First-principles data

crystal	symmetry	system	theory	lowest optical phonon at the zone centre (negative if imaginary) [cm⁻¹]	mean electronic relative permittivity	long-wavelength refractive index (mean over directions)
Ti2N2S	Cmc21	-1% uniaxial strain along [001]	r2SCAN	78.80	7.209	2.685